Calculated properties

| formula | space group | case | method | remark | result |
|---|---|---|---|---|---|
| HfSi(210) surface reaction SiHBr* → SiH* + Br* (Si-terminated slab, cell edges b < c < a) | - | - | rev-vdW-DF2 | - | Si-Br distance in the transition state (breaking bond) 3.14 Å; magnitude of the transition state's imaginary frequency (rigid slab) 40 cm-1; net Bader charge on the adsorbate in the transition state -0.84 e; zero-point correction to the forward barrier -0.02 eV |
| NiCl$_2$(ad) → NiCl(ad) + Cl(ad) on Al/Ni-terminated NiAl(110) precovered with CH$_3$ at 7.5 × 10¹⁴ cm⁻² | - | in-plane cell area 0.94 nm² | harmonic transition-state theory on optB88-vdW//rev-vdW-DF2 | the same calculation in rev-vdW-DF2 missed its lab check on clean surfaces' barriers; the layer has a lower arrangement that the search missed; the saddle has no imaginary mode on a rigid slab; the layer rearranges into a higher form than its reference, and a lower one may exist; the barrier may be too low, as DFT didn't follow the whole path | log10 of the reaction probability per collision from the gas (300 °C, if the layer doesn't block it) 0.0 |
| CH$_3$CH$_2$I adsorbed on F-precovered Rh(111) with 9.9 F atoms per nm² | - | in-plane cell area 1.01 nm² | rev-vdW-DF2 | - | shortest bond from adsorbate I to surface Rh 2.69 Å; C-H bond length within the adsorbate 1.10 Å; C-C bond length within the adsorbate 1.50 Å; C-I bond length within the adsorbate 2.24 Å |
| amorphous In-Ga-Zn oxide (In:Ga:Zn = 4:1:1) | - | O atom (bonded to 2 Ga and 1 Zn; 3.08 Å from the defect) at an O vacancy holding one H (charge -1; as H on metal; the missing O was bonded to 1 In and 2 Ga; nearest metals Ga at 1.6 Å, In at 1.7 Å, Ga at 2.1 Å, In at 3.5 Å and In at 3.6 Å) | DFT (r2SCAN) | such values missed their lab check; a learned potential made the glass; it may ionize in a larger cell; metals trap two of the electrons, and in HSE06 such forms are almost never as stable as charge +1 | quadrupole coupling C_Q of ¹⁷O 5.17 MHz; field-gradient asymmetry η 0.17 |
| orthorhombic hafnium oxide | Pca2$_1$ | defect pair of interstitial oxygen and interstitial oxygen, charge +1, spin 1/2, about C1 symmetry, nucleus: O with 3 Hf at 2.04 to 2.18 Å, 2.44 Å from the atom with the most spin | hybrid DFT (HSE06) | this charge is never the stable one; the electron may be partly the host's own | isotropic ¹⁷O hyperfine coupling a -6.21 MHz; axial ¹⁷O hyperfine coupling b (A∥ = a + 2b) -8.92 MHz; quadrupole coupling eQVzz/h of ¹⁷O 1.41 MHz; field-gradient asymmetry η 0.79; net spin on the atom (in its Voronoi cell) 0.050 electrons; net s spin on the atom (in its PAW sphere) 0.001 electrons |
| β-gallium oxide | - | defect pair of titanium substituting for gallium and carbon substituting for oxygen, charge -1, O position with CN 4 and d(O–Ga) = 1.87–2.07 Å, plus Ga position with CN 6 and d(Ga–O) = 1.94–2.07 Å | DFT (r2SCAN) | - | Bader charge of O (mean over 4 atoms 3.1 Å from the defect's centre) -1.31 e; Bader charge of O (one atom 3.2 Å from the defect's centre) -1.30 e; Bader charge of O (mean over 2 atoms 3.8 Å from the defect's centre) -1.31 e; Bader charge of O (one atom 4.0 Å from the defect's centre) -1.31 e |
| CC(C)O_ads on iridium (100) | - | - | rev-vdW-DF2 | - | shortest bond from adsorbate C to surface Ir 1.94 Å; C-C bond length within the adsorbate 1.50 Å; C-O bond length within the adsorbate 1.20 Å |
| the gas-phase ion-pair formation e⁻ + WCl5(NiPr2) → WCl5⁻ + NiPr2⁺ (rearranged) + e⁻ | - | - | B2GP-PLYP-D3(BJ)//ωB97X-D3(BJ) | not checked against measurements | thermochemical threshold energy at 0 K 3.68 eV |